{"formula": "In3GaAl2As6", "sg": "P3m1", "xc": "r2SCAN meta-GGA", "unit cell dimension a [Å]": 4.150, "c-axis length [Å]": 20.58}
{"formula": "Sn2Si3C2Ge3", "sg": "R3m", "xc": "PET-MAD-S 1.6 (machine-learned potential)", "remark": "without LO-TO splitting", "ω_max(Γ) [cm-1]": 735}
{"formula": "L12 ScIr3", "case": "(111)-oriented surface, slab thickness = 9.0 Å", "xc": "r2SCAN meta-GGA", "remark": "doubtful: it includes the strain energy of another functional's geometry", "surface energy γ [J/m2]": 2.17}
{"formula": "fluorite-type LaH2", "sg": "Fm-3m", "case": "(110) surface, 7.9 Å film", "xc": "r2SCAN meta-GGA", "work function [eV]": 1.62}
{"formula": "zinc thioindate", "case": "aluminum replacing zinc in a sheet, site fraction 1/4", "xc": "PW91", "remark": "doubtful", "work function [eV]": 5.35}
{"formula": "CdHg2Zn2Te5", "sg": "Imm2", "case": "(010)-oriented surface, slab thickness = 8.9 Å", "xc": "DFT (PBEsol)", "EA [eV]": 4.06}
{"formula": "NaBiTe2", "sg": "R3m", "case": "(11-20) surface, 10.5 Å film", "xc": "r2SCAN meta-GGA", "EA [eV]": 3.94}
{"formula": "Ge4SSe2Te", "sg": "Pm", "case": "neutral vacancy on the selenium sublattice (site 2 of 2), 32 atoms per supercell, pure elements as reference", "xc": "SevenNet-l3i5 (machine-learned potential)", "remark": "doubtful: it includes the strain energy of another functional's geometry", "ΔEf [eV]": 1.83}
{"formula": "PtPdSi2", "sg": "Cc", "case": "gallium replacing silicon (site 2 of 4), dopant: Ga, 12.5%", "xc": "DFT (PBEsol)", "N(E) within ~0.4 eV of EF [states/eV per atom]": 0.251}
{"formula": "Mg4SnSiGe2O12", "sg": "P1", "xc": "SevenNet-l3i5 (machine-learned potential)", "average volume per atom [Å³ per atom]": 11.4}
{"formula": "TaMoC2", "sg": "Imm2", "xc": "DFT (PBEsol)", "lowest optical phonon frequency at Γ (imaginary shown as negative) [cm-1]": 202.5}
{"formula": "FeCoB", "sg": "Fmmm", "xc": "LDA (VWN)", "N(E) within ~0.2 eV of EF [states/eV per atom]": 0.957, "spin polarization near EF [%]": -21.35, "largest on-site spin moment [μB]": 1.626}
{"formula": "nickel monosilicide", "case": "(001) thin film, thickness t ≈ 11 Å", "xc": "DFT (PBE)", "work function [eV]": 4.40}
{"formula": "TiNb2CN2", "sg": "I4mm", "xc": "DFT (PBE)", "E_f [eV/atom]": -1.11}
{"formula": "HfZrO4", "sg": "Pc", "case": "(010) surface, 15.1 Å film", "xc": "DFT (PBEsol)", "surface energy γ [J/m2]": 1.89}
{"formula": "In3AlS6", "sg": "R3", "case": "mercury replacing indium (site 1 of 3), site fraction 1/9", "xc": "r2SCAN meta-GGA", "remark": "doubtful", "doped-site bond distance d_avg, averaged over the 6 nearest neighbours [Å]": 2.928}